Computed values

Q: What does r²SCAN+rVV10 give for MgHf₄Te₈ (R3̄m, no. 166)?
A: The absorption cross section per particle volume (C_abs/V) for a small sphere immersed in water, 400 to 700 nm is 16 μm²/μm³ and the absorption cross section per particle volume (C_abs/V) for a small sphere immersed in water, 700 to 1350 nm is 4.6 μm²/μm³.

Task: estimate the r2SCAN meta-GGA result for Sc₅GeSb₂ (Pnma, no. 62).
Answer: EFG tensor eigenvalue V_zz for Ge 4.53 ×10²¹ V/m², EFG asymmetry parameter η at the Ge site 0.14, Ge NQCC (absolute value) 21.5 MHz, position of the highest-frequency peak in the germanium NQR spectrum 3.57 MHz, EFG tensor eigenvalue V_zz for Sb -4.48 ×10²¹ V/m² and EFG asymmetry parameter η at the Sb site 0.91

Task: estimate the r²SCAN+rVV10 result for C₈H₈CdN₆S₂ (P2₁/c, no. 14).
Answer: pressure coefficient of the band gap dE_g/dP -110 meV/GPa, calculated change in band gap per unit volumetric strain 1.74 eV, calculated direct-gap volume deformation potential a_V 1.66 eV and bulk modulus −V(∂P/∂V) 15.7 GPa

Task: estimate the HSE06 hybrid DFT result for Ca₂ZnSbN (P4/mmm, no. 123).
Answer: calculated SOC-corrected band gap 0.00 eV

Task: estimate the r²SCAN+rVV10 result for Na₂Pb₃PuSe₆ (C2/m, no. 12).
Answer: mean Na Bader volume 9.6 Å^3, mean Pb Bader volume 25.5 Å^3, mean Pu Bader volume 20.5 Å^3 and mean Se Bader volume 35.1 Å^3

Q: What does r2SCAN meta-GGA give for potassium lead sulfate (R3̄m, no. 166)?
A: The m_h (∥ ab) is 2.4 m0 and the hole effective mass along the c axis is 14 m0.

Q: What does r2SCAN meta-GGA give for HoPtSn (P6̄2m, no. 189)?
A: The EFG tensor eigenvalue V_zz for Sn is 7.90 ×10²¹ V/m² and the EFG asymmetry parameter η at the Sn site is 0.59.

Task: estimate the r2SCAN meta-GGA result for horváthite-(Y) (NaY(CO₃)F₂).
Answer: electron effective mass for density of states calculations 7.0 m0, conduction band effective density of states N_c at 300 K 4.6e+20 per cm³, energy separation to the next conduction band 0.00 eV, effective hole mass 4.9 m0, valence-band density-of-states effective mass 16 m0 and hole effective density of states (Nv) at 300 K 1.6e+21 per cm³

Q: What does r²SCAN+rVV10 give for La₄GaSbN (Cmcm, no. 63)?
A: The Bader partial charge averaged over La sites is 1.37 e, the Bader partial charge averaged over Ga sites is -1.84 e, the Bader partial charge averaged over Sb sites is -1.83 e and the Bader partial charge averaged over N sites is -1.81 e.

Q: What does r²SCAN+U+rVV10 give for PbInCrCl₆ (P312, no. 149)?
A: The unsigned on-site spin magnetic moment (Cr, w/ SOC) is 2.77 μB.

Q: What does r2SCAN meta-GGA give for Li₃P₁₁ (Cm, no. 8)?
A: The Bader partial charge averaged over Li sites is 0.88 e and the Bader partial charge averaged over P sites is -0.24 e.

Task: estimate the r²SCAN+U result for Li₂Fe₃SbO₈ (P6₃mc, no. 186).
Answer: magnetization M 0.00 μB per atom

Q: What does r2SCAN meta-GGA give for Sr2CaGa2Ge2 (Immm)?
A: The elastic shear modulus is 32.2 GPa, the Young's modulus E is 78.4 GPa, the Poisson's ratio ν is 0.22, the density is 4.48 g/cm3, the bulk modulus −V(∂P/∂V) is 45.5 GPa and the universal anisotropy index A^U is 0.43.

Q: What does r2SCAN meta-GGA give for TlTa₂S₄ (Imm2, no. 44)?
A: The d_NN(Ta–S) is 2.46 angstrom and the d_NN(Tl–S) is 3.14 angstrom.

Task: estimate the r²SCAN with spin–orbit coupling result for C₁₀H₁₆N₆O₄S (P1̄, no. 2).
Answer: r²SCAN bandgap including SOC 4.20 eV

Q: What does r2SCAN meta-GGA give for TaNi₄Cu (F4̄3m, no. 216)?
A: The cell volume per atom is 11.7 Å³ per atom.